Simulation summary

| formula | symmetry | system | functional | result |
|---|---|---|---|---|
| tetragonal strontium stannate | - | -3.6% uniaxial strain along [110] | DFT-PBEsol | median ħω of optical transitions 8.477 eV; strain-induced change in total energy 12.78 meV/atom; axial stress under uniaxial loading (tensile positive) -8.534 GPa |
| stannite copper zinc germanium sulfide | #121 | - | SOGGA | median ħω of optical transitions 4.278 eV |
| Ca3Ga2O6 | #139 | - | evGW0@r2SCAN | median ħω of optical transitions 10.93 eV |
| Cu2InAlSe4 | #42 | - | DFT-PBEsol | median ħω of optical transitions 3.726 eV |
| CaAsO3 | #148 | - | Hartree-Fock | median ħω of optical transitions 16.04 eV |
| Hf4Pt4AlInSb2 | #82 | - | DFT-PBEsol | median ħω of optical transitions 3.185 eV |
| In2AlP2As | #156 | - | DFT-r2SCAN | median ħω of optical transitions 4.531 eV |
| BaSc4O7 | Pmmn | - | SG4 | median ħω of optical transitions 7.710 eV |
| CsCaSbCl6 | #149 | +0.5% biaxial strain in the (0001) plane | MGGAC | median ħω of optical transitions 8.866 eV |
| SrTaNO2 | #26 | +1% uniaxial strain along [010] | DFT-PBEsol | median ħω of optical transitions 5.570 eV; strain-induced change in total energy 0.910 meV/atom; axial stress under uniaxial loading (tensile positive) 2.356 GPa |
| AgBGeSe4 | #82 | - | HSE06+BSE | median ħω of optical transitions 4.788 eV |
| Y2S3 (yttrium sulfide) | #70 | - | mBEEF | median ħω of optical transitions 6.525 eV |
| Sr2ZrO2Se2 | I4/mmm | on the lattice of Sr2ZrO2S2 | DFT-r2SCAN | median ħω of optical transitions 6.532 eV |
| Ca4HfPtO8 | #10 | -3% biaxial strain in the (010) plane | DFT-PBEsol | median ħω of optical transitions 7.539 eV; strain-induced change in total energy 20.76 meV/atom; ⟨σ∥⟩ (tension positive) -8.738 GPa |
| MgHg2S3 | #8 | Imm2 order | DFT-HSE06 | median ħω of optical transitions 6.396 eV; energy relative to the Cc ordering -0.112 meV/atom |
| TlNbF8 | #38 | - | SCAN | median ħω of optical transitions 8.351 eV |